compound; space group; system; functional; remark; result
isolated neutral Be–W atom pair; -; lowest-energy electronic solution found; scalar-relativistic r²SCAN; -; "highest occupied orbital energy (1 Å apart) -3.95 eV; highest occupied orbital energy (1.1 Å apart) -4.08 eV; highest occupied orbital energy (1.2 Å apart) -4.22 eV; highest occupied orbital energy (1.3 Å apart) -4.92 eV; highest occupied orbital energy (1.4 Å apart) -5.18 eV; highest occupied orbital energy (1.5 Å apart) -5.04 eV"
surface reaction Hf(NH₂)Cl₄_ads → Hf(NH₂)Cl₃_ads + Cl_ads on HfN(100), Hf/N termination; -; -; harmonic transition-state theory on rev-vdW-DF2; "this method missed its lab check on barriers; the program warned about an electronic state"; "log10 of the forward rate constant in s⁻¹ (200 °C) 5.3; log10 of the forward rate constant in s⁻¹ (300 °C) 6.6; log10 of the forward rate constant in s⁻¹ (400 °C) 7.5; log10 of the backward rate constant in s⁻¹ (300 °C, per site at unit coverages) 2.8"
interstitial C at the coincidence interface of Al-terminated θ-CuAl2(001) with TiN(001); -; 1 solute per 0.72 nm², 1:4 surface unit cell match, twist angle 0°, TiN strain 0.3% and 0.3%; RPBE; "the same calculation in r2SCAN missed its lab check; an idealized interface, with no sites tried inside the TiN"; Rice-Wang change in the work of separation per solute atom (negative if embrittling) (solute on the CuAl2 fracture surface) -0.14 eV
amorphous oxide with a metal composition of In:Ga:Zn = 1:3:6; -; "O atom (bonded to 4 Zn; 2.53 Å from the defect) at interstitial H (charge -1; as H on metal; nearest metals Ga at 1.6 Å, Zn at 2.0 Å, Zn at 2.1 Å, Zn at 3.2 Å and Zn at 3.3 Å)"; r2SCAN meta-GGA; "such values missed their lab check; a learned potential made the glass; usually not the lowest form at this charge"; "quadrupole coupling C_Q of ¹⁷O 1.55 MHz; field-gradient asymmetry η 0.04"
polar o-Hf₀.₅Zr₀.₅O₂ co-doped with cation-site Nb (6.25%) and anion-site N (3.12%); -; unstressed, a single quasi-random Hf₁₅Zr₁₅Nb₂O₆₂N₂ supercell, uniform P reversal in which polar and spacer layers trade places; r²SCAN+rVV10; "this method missed its lab check; another path to the same state is lower; real films switch at far lower fields"; "intrinsic coercive field from the path's steepest slope (forward) 14.2 MV/cm; intrinsic coercive field from the path's steepest slope (backward) 14.6 MV/cm"
gaseous AlH2(NCO); -; name: dihydrido(isocyanato)aluminium; binary-encounter-Bethe (BEB) theory on Hartree-Fock orbitals with an ωB97M-V threshold; not checked against measurements; "total electron-impact ionization cross section at 100 eV 7.40 Å²; total electron-impact ionization cross section at 200 eV 5.98 Å²; total electron-impact ionization cross section at 500 eV 3.57 Å²; total electron-impact ionization cross section at 1000 eV 2.18 Å²"
amorphous HfO2 with 6.7 OH per nm²; -; "reaction O-[C3H9Si]* + Hf(OtBu)4 → O-Hf(OtBu)3* + [C3H9Si]OtBu (Hf(OtBu)4 = tetrakis(tert-butoxo)hafnium) at a full inhibitor layer of (dimethylamino)trimethylsilane (bound by SiMe3(NMe2) + H* → SiC3H9* + C2H7N; 2.5 per nm²), less one molecule per cell,, 1.19 nm² cell, gas at 10 Pa"; transition-state theory on HSE06-D3(BJ)//r²SCAN+rVV10; "not checked against measurements; an unconfirmed saddle; crowded by its periodic images; one patch of a glass that a learned potential made; with estimated vibrations"; log10 of the rate constant of the reaction from the adsorbed state in s⁻¹ (250 °C) -11.4
one Pt atom on a free-standing octahedral (1T) TiS₂ monolayer missing one S atom from its upper face; -; binding site reached from above the sheet; r²SCAN+rVV10; -; "Bader charge of Pt -0.71 e; Hirshfeld moment of Pt 0.00 μB; net spin moment 0 μB; shortest Pt-Ti distance 2.50 Å"
breaking of the Si-N bond of the SiN_x model cluster Si(OH)₃-NHSiF₃ by the HF/H₃O⁺ pair in water; -; 1 M pre-complexed etchant, +3 explicit H2O, associative route, alternative to the lowest route found; PBE0-D3(BJ)/SMD//B3LYP-D4; "this method missed its lab check; ωB97M-V's Si-N barriers are far below those from measured etch rates"; Gibbs energy barrier at 25 °C (largest rise from the reactants or any minimum reached first) 61.9 kJ/mol
the aqueous cleavage of the Si-N bond of Si(NH2)2F-NHSiH3 (a cluster model of silicon nitride) by F⁻; -; 6 further explicit waters, etchant at 1 mol/L, associative path; PBE0-D3(BJ)/SMD//B3LYP-D4; this method missed its lab check; "Gibbs energy of the third intermediate relative to the separated reactants (adduct, 25 °C) -25.6 kJ/mol; Gibbs energy of the fourth transition state relative to the separated reactants (2 H transfers, 25 °C) 26.1 kJ/mol; Gibbs energy of the fourth intermediate relative to the separated reactants (adduct, 25 °C) -5.7 kJ/mol; Gibbs energy of the fifth transition state relative to the separated reactants (Si-F forms and H transfer, 25 °C) 36.8 kJ/mol; Gibbs energy of the fifth intermediate relative to the separated reactants (adduct, 25 °C) -2.5 kJ/mol; Gibbs energy of the sixth intermediate relative to the separated reactants (adduct, 25 °C) 1.6 kJ/mol"
gaseous LaCl2(SH); -; name: dichloro(sulfanyl)lanthanum; ωB97M-V//ωB97X-D3(BJ); -; "S 3p share of the orbital emptied by vertical ionization 88 %; La 5d share of the orbital emptied by vertical ionization 9 %; root-mean-square radius of the orbital emptied by vertical ionization 1.4 Å"
amorphous SiC:H with a hydrogen content of 42 at.% (simulation cell Si₄₀C₄₄H₆₀); -; one Kr atom, at the bottleneck of one simulation cell, centered 1.64 Å from the nearest atom of the unperturbed glass, shortest guest–host contact Kr···H 2.08 Å; PBE0-D3(BJ) on r²SCAN+rVV10 geometries; "not checked against measurements; the glass is a bond-switching model"; "barrier to permeation (highest point of the easiest path through the glass, relative to the free gas) 1.74 eV; barrier to diffusion (highest point of the easiest path through the glass, relative to the lowest site) 1.59 eV"
(101) surface of α-cristobalite SiO₂ with a single-silanol density of 4.9 nm⁻²; -; "C atom (in C3H7Cl2Si; bonded to 2 H and 2 C) of the adsorbed product of the step O-H* + Si(nPr)Cl3 → O-Si(nPr)Cl2* + HCl, surface coverage 0.61 nm⁻²"; r²SCAN on r²SCAN+rVV10 geometries; the product may have lower forms; "Bader charge of C (ground state) 0.05 e; Bader charge of C (with the core hole, counting its charge) -1.05 e; adsorbate's gain of Bader electrons with the core hole (which overstates the charge transfer) 0.06"
amorphous InGaZnO4 (cooled at 270 K/ps); -; "H atom (of a hydroxyl; nearest O at 1.002 and 1.67 Å; its O has Ga at 1.89 Å (which has 5 O), In at 2.27 Å (6 O), Ga at 2.31 Å (5 O)) at interstitial H (charge +1; as a hydroxyl; nearest metals Ga at 2.5 Å, Ga at 2.6 Å, Ga at 2.7 Å, In at 2.8 Å and Zn at 2.8 Å)"; HSE06 on r²SCAN geometries; "such values missed their lab check, which had only other elements; a learned potential made the glass"; "quadrupole coupling C_Q of ²H 0.188 MHz; field-gradient asymmetry η 0.08"
Ga-Zn-O in the amorphous phase (Ga:Zn at. ratio 1:1); -; "O atom (bonded to 2 Ga and 2 Zn; to 2 Ga and 1 Zn without the defect; 2.60 Å from the defect) at interstitial H (charge -1; as H on metal; nearest metals Zn at 1.6 Å, Zn at 1.9 Å, Ga at 2.2 Å, Ga at 3.0 Å and Ga at 3.1 Å)"; LAK on r²SCAN geometries; "such values missed their lab check; a learned potential made the glass; usually not the lowest form at this charge"; quadrupole coupling C_Q of ¹⁷O 2.82 MHz
am-In₂O₃; -; "O atom (bonded to 4 In; 3.46 Å from the defect) at interstitial H (charge +1; as a hydroxyl; nearest metals In at 2.6 Å, In at 2.6 Å, In at 2.7 Å, In at 3.1 Å and In at 3.3 Å)"; r2SCAN meta-GGA; "such values missed their lab check; a learned potential made the glass; the sign means little, as η is near 1"; "quadrupole coupling C_Q of ¹⁷O -1.87 MHz; field-gradient asymmetry η 0.98"
Y substituting for Zr paired with an O vacancy at the 180° domain wall on (100) in polar orthorhombic (Pca2₁) ZrO₂; -; no sign change of the tetragonal X2⁻ mode, polar layers in register, net charge +1, defect at fractional positions (0, 0, 0) and (0.25, -0.25, 0.25) of the nonpolar parent, O site with CN = 3, wall area 51 Å² per defect, wall migration by the shift-inside path (O stays in its cation tetrahedron); LDA on r²SCAN+rVV10 geometries; "not checked against measurements; the defect changes its form as the wall passes; a layer can be half reversed, so the wall's places are only nominal; the wall slides freely from some places; the fixed cell favours places midway through a step; depends on the cell's width; uncorrected for its images' field, which can attract the wall"; "highest overall climb for the wall to pass the defect (easier direction) 0.644 eV; highest overall climb for the wall to pass the defect (harder direction) 0.779 eV"
beta-Ga2O3; C2/m; interstitial Li; HSE06 hybrid DFT; -; distance from the Li atom to its nearest neighbour, O (charge +1) 1.74 Å
bare WC(0001), ending in W; -; "reaction Ru(EtCp)2 → C14H17Ru* + H* (by C-H scission; Ru(EtCp)2 = bis(ethylcyclopentadienyl)ruthenium), in-plane cell area 0.88 nm²"; r²SCAN+rVV10; "this method missed its lab check on barriers; crowded by its periodic images; the adsorbed molecule has a nearly broken bond"; activation barrier (from the adsorbed state) 0.57 eV
FeSi-type ruthenium monosilicide; P2₁3; iodine-for-silicon substitution; r²SCAN with HSE06 band edges; "an unsure finite-size correction; such peaks were too low in GaN; this method missed its lab check on levels"; emission peak if radiative (electron capture at charge +3) 0.37 eV
H at an interstitial site in amorphous In-Ga-Zn oxide (In:Ga:Zn = 2:3:1 at. ratio); -; 174-atom supercell, sample 2, EF at the CBM, referenced to ½H₂; r2SCAN meta-GGA; "a learned potential made the glass; not checked against measurements"; "formation energy at the most stable site (charge +1) -1.62 eV; formation energy at the most stable site (charge -1, counting only the hydride at -1) 0.55 eV"
amorphous oxide with a metal composition of In:Ga:Zn = 5:1:3; -; In atom (bonded to 6 O at 2.13 to 2.39 Å), undefected host, quenched structure no. 2; LAK on r²SCAN geometries; "such values missed their lab check, which had only other elements; a learned potential made the glass"; quadrupole coupling C_Q of ¹¹⁵In -136 MHz
an extra Na atom in amorphous SiO2 of ordinary density, built by bond switching; -; charge +1, mean over cells; DD-PBE0 on r²SCAN geometries; "not checked against measurements; the glass is a bond-switching model"; barrier to migrate 10 Å from its lowest site 0.45 eV
B3 aluminium antimonide; -; chlorine-for-antimony substitution, optimal growth conditions for doping, Cl at -2.47 eV and Sb at -0.48 eV on a chemical-potential scale where the pure elements are 0; r²SCAN+rVV10 with HSE06 band edges; not checked against measurements; "formation energy with Fermi level at valence band top (charge +2) 1.29 eV; formation energy with Fermi level at valence band top (charge +1) 2.18 eV; formation energy with Fermi level at valence band top (charge 0) 2.74 eV; formation energy with Fermi level at valence band top (charge -1) 4.44 eV; formation energy with Fermi level at valence band top (charge -2) 5.85 eV; formation energy with Fermi level at valence band top (charge -3) 8.02 eV"